Computed values

At the r2SCAN+rVV10 level, CsAgTiCl$_{6}$ (P312) shows a Cl NQCC (absolute value) of 15.9 MHz and a highest ν$_{NQR}$(Cl) of 8.15 MHz. At the r2SCAN+rVV10 level, C28H12F4I2N2 (P-1) shows an I NQCC (absolute value) of 2195 MHz and a highest ν$_{NQR}$(I) of 658 MHz.